DFT results

compound & space group & case & method & remark & result \\
\hline
KPrSnTeSe$_{2}$(01$\bar{1}$1) surface & P3m1, No. 156 & - & r²SCAN+rVV10 & - & γ$_{surf}$ 0.49 J/m2 \\
Mg3Si2O5(OH)4 & P31m & (0001) surface & r²SCAN+rVV10 & may be polar & γ$_{surf}$ 0.54 J/m2 \\
SiBCP & P3m1, No. 156 & carriers: electrons & a thermal average over PBEsol's bands (fitted to HSE06's) & - & conduction-band conductivity mass m*$_{σ}$ based on HSE06 band energies 0.355 m0 \\
AlS & P6$_{3}$/mmc, No. 194 & bands: hse06, direction: fastest, kelvin: 300, field: 100, length: 50 & ensemble Monte Carlo (on r²SCAN's valleys corrected by HSE06) & - & electron drift velocity at 100 kV/cm 0.61 10⁷ cm/s; electron ⟨E⟩ at 100 kV/cm 0.056 eV; electron ⟨v⟩ over the first 50 nm travelled at F = 100 kV/cm 0.59 10⁷ cm/s; Monte Carlo electron mobility along the field 110 cm²/(V s) \\
BiNbO$_{4}$ & Pnna, No. 52 & - & r²SCANh & - & electronic part of the relative permittivity (ε$_{el}$) 5.23; frequency of the softest optical mode at the Brillouin-zone center 22 1/cm; highest Γ-point phonon frequency including LO–TO splitting 902 1/cm \\
CaAs$_{2}$O$_{6}$(11$\bar{1}$) surface & C2/c, No. 15 & - & r2SCAN & - & γ$_{surf}$ 0.62 J/m2 \\
CrTaO4 & P2/c & - & r²SCAN+U & - & mass density 7.69 g/cm³; formation energy ΔE$_{cp}$ relative to the most competing phases -26 meV/atom \\
BaAu$_{2}$SiS$_{4}$ & C222$_{1}$, No. 20 & - & r²SCANh & - & formation energy -1.03 eV atom⁻¹ \\
KNaSb$_{2}$Se$_{4}$ & P$\bar{1}$, No. 2 & - & at 0 K, the Pockels tensor & - & max. clamped EO coefficient r$_{ij}$ 0.00 pm/V; clamped (n³r/ε)_max with ε along the field 0.00 pm/V; maximum clamped electro-optic figure of merit n³r 0.00 pm/V \\
AlSbAs2 & Pnma & - & r²SCAN+rVV10 & - & calculated VBM–CBM gap 0.71 eV \\
MgSb2 & I4122 & temperature: 600, bands: hse06, carriers: holes, doping: 19 & perturbation theory (r²SCAN) & - & clamped-ion permittivity ε$_{∞}$ used for AMSET transport calculations 13.8 \\
Pd2PtAl6 & P-3m1 & - & r2SCAN & - & formation energy -0.74 eV atom⁻¹ \\
SrCaCoN$_{2}$ & C2/m, No. 12 & - & r2SCAN & - & compression modulus 52 GPa \\
Zn$_{2}$PI(011) surface & Pna2$_{1}$, No. 33 & - & r²SCAN+rVV10 & - & γ$_{surf}$ 0.47 J/m2 \\
Cs$_{3}$Li$_{2}$ScF$_{8}$ & P$\bar{3}$m1, No. 164 & - & r²SCAN, of the electrons alone, at long wavelengths & - & optical anisotropy Δn 0.000; index of refraction (n) 1.489 \\
Sm$_{3}$Pd$_{8}$Sb$_{4}$ & Fm$\bar{3}$m, No. 225 & - & r2SCAN & 4f moments left out & net spin moment 0.00 μB/atom \\
Rb$_{2}$LiSbF$_{6}$(111) surface & Fm$\bar{3}$m, No. 225 & - & r²SCAN+rVV10 & - & γ$_{surf}$ 0.30 J/m2 \\
Ti3InO & Cmcm & - & r2SCAN & - & elastic shear modulus 65 GPa; Young's modulus E 169 GPa \\
SrAl$_{6}$ & P4/mmm, No. 123 & - & r2SCAN & - & mass density 2.74 g/cm³; atomisation energy per atom 3.33 eV atom⁻¹; electronic DOS g(E$_{F}$) 0.471 per eV per atom \\
Y$_{2}$O$_{2}$Te & P$\bar{3}$m1, No. 164 & - & r²SCAN, of the electrons alone, at long wavelengths & - & optical anisotropy Δn 0.026; index of refraction (n) 2.439 \\
cubic BaZrO3 & Pm-3m & wavelength: 193, thickness: 2000, diameter: 80, bias: 5, gap: HSE06, bands: semilocal & HSE06, with r²SCAN's spin-orbit correction & - & calculated photodiode E$_{g}$ 4.68 eV \\
BaCaSi4 & I-4m2 & spin-orbit: if heavy & r²SCAN with the coupling to phonons & - & Sommerfeld coefficient γ (r2SCAN, SOC-corrected where applicable) 5.98 mJ/(mol K²) \\
rhombohedral alite (Ca$_{3}$SiO$_{5}$) & - & - & r2SCAN & - & compression modulus 109 GPa \\
Li$_{2}$Ni$_{19}$Si$_{6}$O$_{32}$ & C2/m, No. 12 & - & HSE06 & - & calculated VBM–CBM gap 4.32 eV \\
Sc$_{15}$Os$_{5}$C$_{19}$ & P$\bar{1}$, No. 2 & - & r²SCAN+rVV10 & - & highest plasma frequency ω$_{p}$ in any direction 3.13 eV; maximum-to-median ratio of the three principal plasma frequencies 3.2 \\
BeSiSe$_{3}$ & Cmc2$_{1}$, No. 36 & no spin & r²SCAN+rVV10 & - & mass density 4.14 g/cm³; atomisation energy per atom 3.95 eV atom⁻¹ \\
K$_{2}$Hf$_{3}$O$_{6}$(O$_{2}$) & C2/m, No. 12 & - & HSEsol & - & formation energy -2.92 eV atom⁻¹ \\
hexagonal Laves phase Mg$_{2}$Ir$_{3}$Si & - & - & r2SCAN & - & compression modulus 192 GPa \\
CsAu3 & R-3m & (0001) surface & r²SCAN+rVV10 & - & γ$_{surf}$ 0.42 J/m2 \\
HoScNi(010) surface & Pnma, No. 62 & no spin & r2SCAN & - & γ$_{surf}$ 1.31 J/m2 \\
NH$_{4}$AlGeO$_{4}$ & Pna2$_{1}$, No. 33 & - & HSE06 & - & calculated E$_{g}$ (direct) 5.86 eV \\
MgBeSi2As4 & I-4 & - & r2SCAN & - & volume 21.2 Å³/atom \\